DFT results

crystal, space group, system, theory, remark, energy relative to the ferromagnetically initialized state [meV per Fe atom]
LaFe₂Ga, P6₃/mmc, "AFM, alternating (11-20) planes", HSE06, doubtful: it includes the strain energy of another functional's geometry, 265.3
LaFe4Al8, I4/mmm, no spin, OFR2, doubtful: it includes the strain energy of another functional's geometry, 330.1
Y2FeC2, C2/m, spins alternating (100) planes, r2SCAN, doubtful: it includes the strain energy of another functional's geometry, -108.8
Fe₂Pt₃Al, Cmmm, treated as non-magnetic, MS0, doubtful: it includes the strain energy of another functional's geometry, 992.2
ZrTa₂Fe₃, P4/mmm, "AFM, alternating (100) planes", r2SCAN+SOC, doubtful: it includes the strain energy of another functional's geometry, -5.13
CdFeC₂O₆, R-3, "AFM, alternating (10-11) planes", HSE06, doubtful: it includes the strain energy of another functional's geometry, -101.9
FeIn₂SnO₆, R-3, treated as non-magnetic, PBEsol+U, doubtful: it includes the strain energy of another functional's geometry, 1425
BaLa2FeS5, I4/mcm, spins alternating (101) planes, vdW-DF, doubtful: it includes the strain energy of another functional's geometry, 113.2
ZrFe₅B₂, Immm, treated as non-magnetic, HISS, doubtful: it includes the strain energy of another functional's geometry, 1869
LaTa₂Fe₃, P4/mmm, "AFM, alternating (110) planes", r2SCAN, doubtful: it includes the strain energy of another functional's geometry, -8.88
LaFe₃Ge₂, P6₃/mmc, treated as non-magnetic, LDA, doubtful: it includes the strain energy of another functional's geometry, 64.01
Nb₃WFe₂, P4/mmm, "AFM, alternating (110) planes", SCAN, doubtful: it includes the strain energy of another functional's geometry, 75.53
Fe₂InSi, P4/mmm, "AFM, alternating (110) planes", HISS, doubtful: it includes the strain energy of another functional's geometry, 31.65